Computed values

Formula, Space group, System, Theory, Remark, Result
cubic perovskite FeBaO₃, -, "biaxial ε_∥ = +1.2%, (111) plane", DFT-LDA, -, electronic DOS in a window of about ±0.2 eV centered on the Fermi energy 0.248 states/eV per atom; DOS spin polarization near E_F -28.94 %; largest atomic spin magnetic moment 2.690 μ_B; energy difference ΔE with respect to the unstrained lattice 3.736 meV/atom; avg. in-plane stress (+ = tension) 4.617 GPa
AlRu₂Si₂, P3̄m1, -, AM05, -, electronic DOS in a window of about ±0.2 eV centered on the Fermi energy 0.601 states/eV per atom
AgAl4Si, R-3m, -, HSE06 hybrid DFT, "doubtful: the k-mesh, or the interpolation on it, may be too coarse", electronic DOS in a window of about ±0.2 eV centered on the Fermi energy 0.276 states/eV per atom
Cu₃Se₂, R32, -, DFT-LDA, -, electronic DOS in a window of about ±0.2 eV centered on the Fermi energy 0.866 states/eV per atom
VTa2B2, P4/mbm, -, DFT (PBEsol), -, electronic DOS in a window of about ±0.2 eV centered on the Fermi energy 0.319 states/eV per atom; isotropic shear modulus μ (Hill approximation) 209.5 GPa; polycrystalline Young's modulus (Hill) 503.2 GPa; elastic stiffness c11 553.3 GPa; elastic stiffness c12 131.0 GPa; elastic stiffness c13 160.7 GPa
HfPtPdAu, I-4m2, -, AM05, -, electronic DOS in a window of about ±0.2 eV centered on the Fermi energy 0.282 states/eV per atom; average Fermi velocity 6.685 10⁵ m/s
antiperovskite Sc3InN, Pm-3m, "-3% uniaxial strain along [111], other dimensions held", HSE06 hybrid DFT, -, electronic DOS in a window of about ±0.2 eV centered on the Fermi energy 0.385 states/eV per atom; energy difference ΔE with respect to the unstrained lattice 12.63 meV/atom; longitudinal stress in uniaxial tension (+) or compression (−) -7.900 GPa
ZrRhPt, P63/mmc, -, revTPSS, -, electronic DOS in a window of about ±0.2 eV centered on the Fermi energy 0.613 states/eV per atom
CuHfGe, P6̄m2, -, HSE06 hybrid DFT, -, electronic DOS in a window of about ±0.2 eV centered on the Fermi energy 0.336 states/eV per atom
W₄Ta₅, P3̄m1, -, DFT (PBEsol), -, electronic DOS in a window of about ±0.2 eV centered on the Fermi energy 0.790 states/eV per atom; isotropic shear modulus μ (Hill approximation) 77.49 GPa; polycrystalline Young's modulus (Hill) 210.9 GPa; elastic stiffness c11 354.4 GPa; elastic stiffness c12 205.5 GPa; elastic stiffness c13 194.4 GPa
AuAs, Cmcm, -, DFT-LDA, -, electronic DOS in a window of about ±0.2 eV centered on the Fermi energy 0.365 states/eV per atom; average Fermi velocity 6.434 10⁵ m/s
costibite CoSbS, Pmn21, -, r2SCAN meta-GGA, -, electronic DOS in a window of about ±0.2 eV centered on the Fermi energy 0.068 states/eV per atom
hexagonal ZrO, -, -, OFR2, -, electronic DOS in a window of about ±0.2 eV centered on the Fermi energy 0.037 states/eV per atom
Y2Pd2PBiO2, P4mm, -, r2SCAN+D3(BJ)-ATM, -, electronic DOS in a window of about ±0.2 eV centered on the Fermi energy 0.707 states/eV per atom
VZrP, P6̄2m, lattice fixed to that of ZrMoP, HSE06 hybrid DFT, -, electronic DOS in a window of about ±0.2 eV centered on the Fermi energy 0.192 states/eV per atom; DOS spin polarization near E_F -53.06 %; largest atomic spin magnetic moment 1.699 μ_B
RuGe₂, C2/m, -0.5% uniaxial deformation along [100], DFT-LDA, -, electronic DOS in a window of about ±0.2 eV centered on the Fermi energy 0.256 states/eV per atom; energy difference ΔE with respect to the unstrained lattice 0.481 meV/atom; longitudinal stress in uniaxial tension (+) or compression (−) -1.540 GPa